| Compound | Case | Functional | Remark | IR intensity per cell with the field normal to the surface [km/mol] |
|---|---|---|---|---|
| α-cristobalite SiO2(101) with 4.9 single silanols per nm² | band of the bend of OH bonded to Hf and Si (one mode per cell) at the reacting site after the step O-HfI3* + H → O-HfI2* + HI (earlier: HfI4 binds at O-H and loses I as HI), 1.6 nm² cell | rev-vdW-DF2 | not checked against measurements; the product may have lower forms | 86 |